HSE06 predicts that Ti2TaMoC3 (#2) has a computed bandgap energy of 0.00 eV.
sX-LDA predicts that Cs2NH5 (#8) has a computed bandgap energy of 3.22 eV.
HSE06 gives the (11-20) Ti4InGeC2 surface (#187) (7.7 Å thin film) a computed bandgap energy of 0.00 eV.
HISS gives the (0001) surface of Ru (R-3m) (10.7 Å film) a computed bandgap energy of 0.00 eV. Measurements on bulk Ru (phase not stated) find a band gap of 0 eV (a metal, no gap).